Simulation summary

Compound	Method	Remark	Result
Hf(0001) (P6₃/mmc) on top of Cu₂ZnSiTe₄(103) (I4̄2m), fit 3	r²SCAN+rVV10	this method failed a lab check: work of separation	work of separation 2.54 J/m²
InP(110) (F4̄3m) on top of BaTiO₃(112̄0) (R3m)	r²SCAN+rVV10	-	work of separation 1.12 J/m²; shortest distance across 2.22 Å; interface dipole 1.63 eV